First-principles data

DLPNO-CCSD(T)/CBS//B3LYP-D4 plus ωB97M-V/SMD solvation predicts that the aqueous reaction H2O + Ga(OH)2(OGaF2(H2O))(H2O) → GaF2(OH)(H2O) + Ga(OH)3(H2O) (undissociated molecules at 1 mol/L in pure water, no explicit solvent) (remark: checked against only a few measurements) has a reaction Gibbs energy Δ$_{r}$G at 25 °C of 32.5 kJ/mol.

HSE06 at r2SCAN's lattice gives a vacancy of Si next to interstitial H in beta-Si3N4 [P63/m] (charge -3, Cs symmetry, local vibrational mode: the 2nd highest of 2 found about its light atoms, a bend or wag of H across its bond to N) a wave number within the harmonic approximation of 1207 cm⁻¹.

harmonic transition-state theory on rev-vdW-DF2 predicts that the reaction Pt(MeCp)(CH3)3* + H* → Pt(MeCp)(CH3)2* + CH4* on Si-terminated PtSi(011) (axes b < a < c) (remark: this method missed its lab check on barriers) has a log10(k$_{f}$/s⁻¹) at 200 °C, per site at unit coverages of 2.3, a log10(k$_{f}$/s⁻¹) at 300 °C, per site at unit coverages of 4.2, a log10(k$_{f}$/s⁻¹) at 400 °C, per site at unit coverages of 5.6 and a 300 °C reverse rate constant per site at unit coverages, log10(k/s⁻¹) of -12.6.

rev-vdW-DF2 predicts that a 4-atom molybdenum nucleus on the clean monoclinic HfO$_{2}$(-111) surface (unreacted with the surface) (remark: the same calculation in r2SCAN+rVV10 missed its lab check) has an energy of the heaped or upright form less the flat-lying form of -0.01 eV.

DD-r2SCAN gives Se on O's site in InGaZnO4 [P2/m] (with its cations ordered, on the O site with 2 Ga + 2 Zn neighbours at a mean 2.03 Å, net spin 1 μB at charge +1 and 0 μB at charge 0, in a metastable form at charge 0) (remark: one charge is never the lowest (negative U); such barriers missed their lab check, and real ones can be far lower) a classical thermal barrier for electron capture from the 1D configuration-coordinate model, starting charge state +1 of 0.60 eV, an E$_{b}$ (Marcus), electron capture, q = +1 of 0.74 eV, a classical hole-capture energy barrier from the crossing of the configuration-coordinate curves, initial charge 0 of 0.39 eV and an E$_{b}$ (Marcus), hole capture, q = 0 of 0.26 eV.

HSE06 on r2SCAN geometries gives Ge-doped 4H-SiC (P6₃mc, 1.3×10²¹ cm⁻³, 2.78% of C sites substituted) (periodic array of neutral dopants, site beside 4 Si (quasi-cubic), at the undoped r2SCAN lattice, site symmetry 3m, no spin-orbit coupling) (remark: not checked against measurements; another form is close in energy, and other methods may prefer it; the valence band edge is ill-defined) a theoretical mean energy of the second-lowest impurity band in the gap (above the valence band edge) of 0.54 eV, a theoretical bottom of the second-lowest impurity band in the gap (above the valence band edge) of 0.23 eV, a theoretical top of the second-lowest impurity band in the gap (above the valence band edge) of 0.72 eV, a filling of the second-lowest impurity band in the gap of 100 %, a share on Ge of the second-lowest impurity band in the gap of 27 % and a share on Ge's neighbors of the second-lowest impurity band in the gap of 19 %.

PBEsol ΔSCF on r2SCAN+rVV10 geometries predicts that an N atom (bonded to 2 C and Hf) of intact adsorbed Hf(NMe2)4 on clean Mo(110) surface (coverage 0.89 per nm²) (remark: its lab check passed, but had no case like this; the hole is probably overscreened in this small cell; a charge-transfer final state, so the main line may lie higher) has a N 1s core-level binding energy relative to E$_{F}$ (calibrated against one experimental peak) of 398.43 eV.

ωB97M-V//r2SCAN+rVV10 predicts that the reaction Al(Me2amd)* + F* + H(Me2amd)(g) → Al(Me2amd)2* + HF(g) (Me2amd = N,N'-dimethylacetamidinate) at the added Al atom (originally bonded to 5 F) on α-AlF$_{3}$(01-12) with a single AlF$_{3}$ ad-unit (1.92 nm² cell) (remark: not checked against measurements; a state may be metastable) has a reaction energy for uptake of the ligand of -0.22 eV.

B2GP-PLYP-D3(BJ)//ωB97X-D3(BJ) gives the gas-phase electron-impact dissociative ionization e + SiF$_{2}$BrI → SiF$_{2}$Br⁺ + I + 2e (remark: not checked against measurements) a thermochemical onset at 0 K of 11.58 eV.

r²SCAN predicts that an O atom (bonded to 2 In and 1 Ga; 3.75 Å from the defect) at interstitial H (charge -1; as a hydroxyl; nearest metals In at 2.7 Å, In at 2.7 Å, In at 2.7 Å, Ga at 2.8 Å and In at 3.2 Å) in amorphous In-Ga-O with In:Ga = 3:1 (remark: such values missed their lab check; a learned potential made the glass; metals trap two of the electrons, and in HSE06 such forms are almost never as stable as charge +1; includes a lasting rearrangement of the glass) has a nuclear quadrupole coupling constant C_Q of ¹⁷O of 3.19 MHz and an asymmetry parameter of the nuclear quadrupole interaction of 0.28.

transition-state theory on optB88-vdW//r2SCAN+rVV10 predicts that WOCl4 adsorbed on a full inhibitor layer of butanethiol (bound by BuSH → C4H9* + S* + ½ H2; 2.7 per nm²), less one molecule per cell, on clean W(110) surface (1.48 nm² cell, gas at 10 Pa) (remark: not checked against measurements; with estimated vibrations) has a log₁₀ of the equilibrium fractional surface coverage of the undissociated molecule at 400 °C, reactions excluded of 0.0.

r2SCAN on r2SCAN+rVV10 geometries predicts that a C atom (in C3H7O; bonded to 3 H and C; one of 2 alike) of reacted iPrOH (split into C3H7O (on Si) and H (on O)) on dried a-SiO$_{2}$ slab with a free OH coverage of 1.4 nm⁻² and strained Si exposed at the surface (coverage 0.69 per nm²) (remark: one small patch, and a learned potential made the glass; the surface is metastable, as it has a lower form; other products may be lower) has an atoms-in-molecules (AIM) charge on C in the ground state of 0.05 e, a QTAIM charge of C in the presence of the core hole, including the hole's charge of -1.11 e, an adsorbate Bader electron gain in the core-hole state (overstates charge transfer) of 0.07 and a full span of initial-state C 1s XPS shifts within the set of like atoms (highest − lowest) of 0.28 eV.

r²SCAN predicts that an In atom (bonded to 4 O; to 5 O without the defect; 1.59 Å from the defect) at an O vacancy holding one H (charge -1; as H on metal; the missing O was bonded to 1 In, 1 Ga and 2 Zn; nearest metals Zn at 1.6 Å, In at 1.6 Å, Zn at 2.1 Å, Zn at 2.4 Å and Ga at 2.9 Å) in amorphous In-Ga-Zn oxide (In:Ga:Zn = 1:1:4) (remark: not checked against measurements; a learned potential made the glass; it may ionize in a larger cell; metals trap two of the electrons, and in HSE06 such forms are almost never as stable as charge +1; without the cell's charged background, about 0.2 eV higher per unit of positive charge; with the core hole its sign may differ) has an initial-state ΔBE(In 1s) vs. the In mean in the defect-free film of 0.14 eV and an initial-state indium 1s core-electron binding energy minus that of the same atom without the defect of 0.42 eV.

ωB97M-V//ωB97X-D3(BJ) predicts that the gas-phase unimolecular decomposition of the CH$_{3}$CHF cation to C$_{2}$H$_{3}$F + H⁺ (parent molecule: 1-fluoroethyl radical) (remark: not checked against measurements) has a dissociation energy (T = 0 K) of 7.22 eV.

B2GP-PLYP-D3(BJ)//ωB97X-D3(BJ) gives the gas-phase EI fragmentation pathway OsI3 + e⁻ → OsI2 + I⁺ + 2e⁻ (remark: not checked against measurements; includes a large, rough spin-orbit shift) a thermochemical onset at 0 K of 12.62 eV.

HSE06 on r2SCAN+rVV10 geometries gives polar orthorhombic (Pca21) Hf$_{0.5}$Zr$_{0.5}$O$_{2}$ with Sn on 18.8% of the cation sites (stress-free, one quasi-random Hf13Zr13Sn6O64 cell, lowest unconstrained path found for polarization reversal in 32 formula units) (remark: the saddle is unconfirmed) a theoretical energy band gap (at the transition state) of 5.6 eV.